Crystal, Space group, Functional, Field gradient Vzz (La) [×10²¹ V/m²], Field gradient's asymmetry (La), Quadrupole coupling size (La) [MHz], Highest NQR line (La) [MHz], Field gradient Vzz (In) [×10²¹ V/m²], Field gradient's asymmetry (In)
La2Zn4InSi3, P-4m2, DFT (r2SCAN), 4.89, 0.50, 24.4, 5.08, -15.9, 0.00